rev-vdW-DF2//r2SCAN+rVV10 run on clean W(110) surface, reaction SiMe3(NMe2) → SiMe3* + NMe2* (SiMe3(NMe2) = (dimethylamino)trimethylsilane), surface cell area 1.13 nm² (remark: not checked against measurements) finished: ΔEr for forming the adsorbed products from the non-interacting reactants = -2.18 eV
HSE06 on r2SCAN geometries run on amorphous 4:1:1 indium-gallium-zinc oxide, Ga atom (bonded to 4 O; 3.50 Å from the defect) at interstitial H (charge -1; as H on metal; nearest metals In at 1.9 Å, In at 2.1 Å, In at 2.9 Å, In at 3.0 Å and Zn at 3.4 Å) (remark: such values missed their lab check; a learned potential made the glass; usually not the lowest form at this charge) finished: quadrupole interaction constant C_Q of the ⁷¹Ga nucleus = 12.9 MHz
rev-vdW-DF2 run on reaction Mo(cyclo[CCHCHCHCH])(Cp)* → Mo(Cp)* + cyclo[CCHCHCHCH]* on Si-terminated Mo3Si(110) (remark: this method puts whole depositions too far uphill) finished: surface reaction energy ΔE, each adsorbate in its own cell = -0.24 eV
DFT-HSE06 run on V_N near the Si3N4/Al0.25Ga0.75N interface on the polar faces of Al0.25Ga0.75N, N-face (000-1) Al0.25Ga0.75N/a-Si3N4 interface 2, site 4.0 Å into the Si3N4, bonded to 3 Si (remark: one site in one model; not converged with the cell's size; this method missed its lab check) finished: effective electron correlation energy, U_eff, of the defect in charge state +2 = -1.09 eV
LAK on r2SCAN geometries run on a-GaZnO (Ga:Zn = 2:1), O atom (neighbours Ga at 1.88 Å (which has 4 O), Ga at 1.91 Å (4 O), Ga at 1.93 Å (3 O); 2.57 Å from the defect) at an O vacancy (charge +1; the missing O was bonded to 2 Ga and 1 Zn; nearest metals Zn at 1.9 Å, Ga at 1.9 Å, Ga at 2.5 Å, Ga at 3.1 Å and Ga at 3.2 Å) (remark: a learned potential made the glass; this form is never the stable one in HSE06) finished: s-projected atomic spin population (PAW sphere) = 0.013 electrons, α minus β p-electron population in the atom's PAW sphere = 0.069 electrons
rev-vdW-DF2 on r2SCAN+rVV10 geometries run on a-SiC:H with 42 at.% H (modeled as Si40C44H60), one NO molecule, at one supercell's bottleneck, with a closest N–H contact of 1.41 Å and its centre 1.58 Å from the nearest atom of the empty host (remark: not checked against measurements; the glass is a bond-switching model; the search can miss sites where the gas takes an electron or reacts; for the intact gas, which may also react with the glass; what the saddle joins is unconfirmed; the gas is partly an ion, which semilocal DFT favours; the top is approximate, as no saddle converged) finished: permeation barrier (highest point on the lowest-barrier path through the glass, relative to the free gas) = 0.58 eV, migration barrier from the lowest-energy site to the highest saddle point on the most favorable path through the glass = 0.87 eV
DD-RSH-CAM run on alpha-quartz SiO2 in P3221, trigonal, Re on the Si site finished: d_min(Re–O), q = -3 = 1.93 Å, off-center distance of the Re dopant, charge state -3 = 0.77 Å
transition-state theory on ωB97M-V//r2SCAN+rVV10 run on H-capped silicon (100)-(2×1) surface, one H on each atom of the dimers, reaction Si-H* + Si3H8 → Si-SiH2(SiH3)* + SiH4, 1.18 nm² periodic slab, gas held at 10 Pa (remark: r2SCAN+rVV10 missed its lab check on sticking probabilities; with estimated vibrations) finished: log10 of the net rate per site in s⁻¹ at 150 °C, for this reaction in the absence of competing ones = -24.8, log10 of the net rate per site in s⁻¹ at 250 °C, for this reaction in the absence of competing ones = -20.3, log10 of the net rate per site in s⁻¹ at 350 °C, for this reaction in the absence of competing ones = -17.1, log10 of the net rate per site in s⁻¹ at 450 °C, for this reaction in the absence of competing ones = -14.9
r2SCAN+rVV10 + harmonic transition-state theory on rescaled r2SCAN geometries and vibrations run on OsAl in Pm-3m, cubic, migration of the C interstitial (remark: not checked against measurements) finished: log10 of the diffusion coefficient in m²/s at 100 °C = -31.0, log10 of the diffusion coefficient in m²/s at 400 °C = -20.0, log10 of the diffusion coefficient in m²/s at 800 °C = -14.9, activation energy for diffusion from the Arrhenius slope at 400 °C = 1.82 eV, common logarithm of the diffusion frequency factor D₀ in m²/s at 400 °C = -6.4
rev-vdW-DF2 run on HF/Ir(211) finished: F–H bond length in the adsorbate = 0.96 Å
r2SCAN + Boltzmann transport with a constant mean free path run on perovskite LaPdO3, r2SCAN-optimized geometry with lattice parameters c < a < b (remark: this method missed its lab check; the mean Hall coefficient's sign depends on the scattering that is assumed; the bands' parts of the mean Hall coefficient nearly cancel, so unequal scattering could change even its sign; so anisotropic that a polycrystal's value can lie far from the mean) finished: ordinary Hall coefficient for B ∥ a and ωcτ ≪ 1 at 295 K (RH < 0 for electrons) = -2.19 ×10⁻¹⁰ m³/C, ordinary low-field Hall coefficient RH for B ∥ b at 295 K (negative for electrons) = 2.08 ×10⁻¹⁰ m³/C, low-field ordinary Hall coefficient RH at 295 K for B ∥ c = -1.91 ×10⁻¹⁰ m³/C, ordinary Hall coefficient R0 in the weak-field limit at 295 K, averaged over directions (negative for electron-like carriers) = -0.673 ×10⁻¹⁰ m³/C
HSE06 on r2SCAN geometries run on excess Al atom dissolved in P-doped SiO2 glass with P:Si of 1:8, q = +3, midgap Fermi level, mean over the most stable site in each supercell (remark: not checked against measurements; the glass is a bond-switching model) finished: solution energy with a gas-phase Al atom as reference = -1.57 eV
DFT (LDA) run on Ruddlesden-Popper Sr4Zr3O10, stress-free, space group P21/c, the ideal Ruddlesden-Popper cell's axes a ≤ b (remark: not checked against measurements; the Ruddlesden-Popper cell can't hold tilts that may lower it) finished: average bond angle at the anions bridging octahedra = 155.3 °, max. cell-angle deviation from 90° = 0.4 °
DFT-HSE06 run on CuAu-I ordered InGaAs2 in P-4m2, Cr migration by the interstitial mechanism, an ordered alloy, path: the lowest for long-range travel within one plane, charge +1 (remark: a rival form or path lies close; not checked against measurements) finished: pressure derivative of the migration barrier, dE_m/dP = 4.8 Å³, ∂Em/∂ε_biax in the (001) plane, tensile strain positive = -23 meV/%, lower limit over orientations of the change in hopping barrier per unit tensile strain, uniaxially stressed along [100] of the tetragonal cell = -14 meV/%, max. dE_m/dε over orientations (uniaxial stress ∥ [100], tetragonal cell, tensile ε > 0) = -9 meV/%
rev-vdW-DF2 on r2SCAN+rVV10 geometries run on one Cu atom on suspended graphene with a C mono-vacancy under 2% tensile biaxial strain (remark: the same calculation in r2SCAN+rVV10 missed its lab check) finished: binding energy at the most stable site, relative to the free atom (positive = bound) = 4.10 eV, penetration transition-state energy vs. free atom = -3.04 eV, energy relative to an adatom on the pristine sheet at its deepest site = -3.66 eV, energy at the top of the pass-through path measured from the adatom state on the pristine monolayer = -2.59 eV
CCSD(T)//ωB97X-D3(BJ) run on the gas-phase dissociative electron attachment e⁻ + GaMe2(NCO) → GaMe(NCO)⁻ + CH3 (remark: not checked against measurements) finished: Eth (thermochemical, 0 K) = 1.23 eV
scalar-relativistic MP2 run on an isolated pair of neutral Ca and W atoms, lowest electronic state found, relative to the separate atoms (remark: not checked against measurements; lacks spin-orbit coupling, which matters here) finished: energy relative to the separated atoms at R = 1 Å = 138.2 eV, energy relative to the separated atoms at R = 1.1 Å = 87.74 eV, energy relative to the separated atoms at R = 1.2 Å = 56.73 eV, energy relative to the separated atoms at R = 1.3 Å = 36.63 eV, energy relative to the separated atoms at R = 1.4 Å = 23.11 eV, energy relative to the separated atoms at R = 1.5 Å = 14.42 eV
RPBE on rescaled r2SCAN geometries run on CoSi in P213, cubic (remark: not checked against measurements) finished: bulk ballistic G/A along [001] (T = 300 K) = 0.0754 ×10¹⁵ S/m²
ωB97M-V/SMD//B3LYP-D4 run on aqueous cleavage of the Si-F bond of Si(OH)3-F by water (helped by F⁻), plus 3 explicit H2O, etchant conc. 1 M, proceeding associatively (remark: this method missed its lab check; the change with temperature is unreliable) finished: Gibbs free energy of activation ΔG‡ at 80 °C for the greatest climb from the reactants or any previously reached minimum = 66.8 kJ mol⁻¹, log10 k (Eyring, per bond, k in s⁻¹, 80 °C, 1 M etchant) = 3.0
ωB97M-V//r2SCAN+rVV10 run on HF on the As-dimer-terminated GaAs(100)-(2×2) surface with one H on each dimer, intact molecule, surface coverage 0.78 nm^-2 (remark: not checked against measurements) finished: adsorbate binding energy Eb (more negative = stronger binding) = -0.29 eV
CCSD(T)//ωB97X-D3(BJ) run on gas-phase dissociation Sn(tBu) → Sn + tBu (remark: not checked against measurements; an atom's spin-orbit lowering may be too small) finished: BDE(0 K) = 1.83 eV
PBE0-D3(BJ)//ωB97X-D3(BJ) run on the gas-phase protolysis SiF4 + HI → SiF3I + HF finished: enthalpy of reaction at 298 K = 71.9 kJ mol⁻¹
ωB97M-V//r2SCAN+rVV10 run on SrF2(111) slab, reaction Sr(CH3)2* → Sr vacancy + Sr(CH3)2(g) at a top Sr atom (originally bonded to 7 F), 1.29 nm² supercell (remark: not checked against measurements) finished: energy required for desorption of the etch product = 6.11 eV
r2SCAN+rVV10//rev-vdW-DF2 run on AlBrCl2(ads) on Al3Sc(111) with Al/Sc termination (remark: the same calculation in rev-vdW-DF2 missed its lab check on binding energies) finished: harmonic free energy of adsorption at 10 Pa and 200 °C = -0.75 eV, harmonic free energy of adsorption at 10 Pa and 300 °C = -0.50 eV, harmonic free energy of adsorption at 10 Pa and 400 °C = -0.26 eV